Simulation summary

[rev-vdW-DF2//r2SCAN+rVV10] bare TiN(100), reaction RuO4 → RuO3* + O* at a full inhibitor layer of 1,2,4-triazole (bound by triazole → C2H2N3* + ½ H2; 5.6 per nm²), 1.78 nm² cell (remark: not checked against measurements; from a constrained structure, not a true saddle; the top may be a constrained point on the way into the layer): energy of the transition state with respect to the separated reactants = 1.27 eV, inhibitor-induced shift in transition-state energy (inhibited minus uninhibited surface, each at its best site) = 6.89 eV
[rev-vdW-DF2//r2SCAN+rVV10] a-Al2O3 slab with 7.2 surface OH per nm², reaction O-H* + MoO2Cl2 → O-MoO2Cl* + HCl at a full inhibitor layer of benzotriazole (bound by benzotriazole + OH* → C6H4N3* + H2O; 3.6 per nm²), less one molecule per cell,, 1.11 nm² cell (remark: not checked against measurements; one patch of a glass that a learned potential made; the slab has a lower form): energy of the transition state with respect to the separated reactants = -0.19 eV, transition-state energy relative to the adsorbed state = 0.99 eV, energy of the adsorbed products relative to the separated reactants = -0.39 eV, energy of the separated products relative to the separated reactants = -0.19 eV
[r2SCAN+rVV10] bare Ru(0001), reaction MoCl5 → MoCl5* (between the inhibitors) at a full inhibitor layer of acetylacetone (enol) (bound by Hacac → C5H7O2* + ½ H2; 2.5 per nm²), 1.57 nm² cell (remark: not checked against measurements; the inhibitors move aside, over an unknown barrier; the top may be a constrained point on the way into the layer): energy of the transition state with respect to the separated reactants = -1.48 eV
[ωB97M-V//r2SCAN+rVV10] a-SiO2 slab with 4.1 surface OH per nm², reaction O-[C3H9Si]* + HfCp(OMe)3 → O-Hf(C5H5)(OMe)2* + [C3H9Si]OMe (HfCp(OMe)3 = (cyclopentadienyl)trimethoxohafnium) at a full inhibitor layer of (dimethylamino)trimethylsilane (bound by SiMe3(NMe2) + H* → SiC3H9* + C2H7N; 2.8 per nm²), 1.45 nm² cell (remark: not checked against measurements; one patch of a glass that a learned potential made; the slab has a lower form): energy of the transition state with respect to the separated reactants = 0.48 eV, transition-state energy relative to the adsorbed state = 1.32 eV, energy of the adsorbed products relative to the separated reactants = -0.58 eV, energy of the separated products relative to the separated reactants = -0.11 eV
[r2SCAN+rVV10] W(110) (clean surface), reaction MoCp2H2 → MoH(C5H5)2* + H* (MoCp2H2 = bis(cyclopentadienyl)dihydridomolybdenum) at a full inhibitor layer of acetic acid (bound by AcOH → C2H3O2* + ½ H2; 7.4 per nm²), less one molecule per cell,, 1.48 nm² cell (remark: not checked against measurements; from a constrained structure, not a true saddle; its electronic state is in doubt; the inhibitors move aside, over an unknown barrier): energy of the transition state with respect to the separated reactants = 2.99 eV, transition-state energy relative to the adsorbed state = 3.43 eV, inhibitor-induced shift in transition-state energy (inhibited minus uninhibited surface, each at its best site) = 8.05 eV
[optB88-vdW//r2SCAN+rVV10] Mo(110) (clean surface), reaction Mo(C6H6)2 → C12H11Mo* + H* (by C-H scission) at a full inhibitor layer of bis(dimethylamino)dimethylsilane (bound by SiMe2(NMe2)2 → SiC6H17N2* + ½ H2; 2.0 per nm²), less one molecule per cell,, 1.54 nm² cell (remark: not checked against measurements; a structure isn't fully relaxed; an unconfirmed saddle; its electronic state is in doubt; the inhibitors move aside, over an unknown barrier): energy of the transition state with respect to the separated reactants = -2.68 eV, inhibitor-induced shift in transition-state energy (inhibited minus uninhibited surface, each at its best site) = -0.06 eV
[r2SCAN+rVV10] a-Si3N4 with 4.3 NH2/nm² and 4.3 NH/nm², reaction Mo(PhEt)2 → Mo(PhEt)* + PhEt (Mo(PhEt)2 = bis(ethylbenzene)molybdenum) at a full inhibitor layer of acetylacetone (enol) (bound by Hacac + NH2* → C5H7O2* + NH3; 3.4 per nm²), 1.16 nm² cell (remark: not checked against measurements; from a constrained structure, not a true saddle; its edge-sharing tetrahedra may be unusually reactive; one patch of a glass that a learned potential made; the slab has a lower form): energy of the transition state with respect to the separated reactants = 7.19 eV, transition-state energy relative to the adsorbed state = 8.04 eV, inhibitor-induced shift in transition-state energy (inhibited minus uninhibited surface, each at its best site) = 6.39 eV
[r2SCAN on r2SCAN+rVV10 geometries] organosilicate glass (SiCOH) with CH3/Si = 2/3 (Si27C18O45H54 model), reaction Si-O + H2O → Si-OH + H-O of one molecule with one Si-O bond, mean over 3 typical bonds (remark: barely checked against measurements; the glass is a bond-switching model; probably about 0.2 eV too low, to judge by coupled cluster on molecules): transition state energy E_TS (referenced to the free gas and pristine glass) = 1.56 eV, E_TS − E(lowest state of the molecule beside the bond) = 1.84 eV
[r2SCAN+rVV10] amorphous SiCN:H with a hydrogen content of 39 at.% (simulation cell Si36N22C28H54), reaction Si-CH3 + NH3 → Si-NH2 + CH4 of one molecule with one Si-CH3 bond, lowest found in a search over such bonds (remark: barely checked against measurements; the glass is a bond-switching model; probably about 0.2 eV too low, to judge by coupled cluster on molecules): transition state energy E_TS (referenced to the free gas and pristine glass) = 1.52 eV